Calculated properties

crystal, space group, method, distance to the next valence band [eV]
Ba6SnNb4O18, No. 166, DFT-r2SCAN, 0.00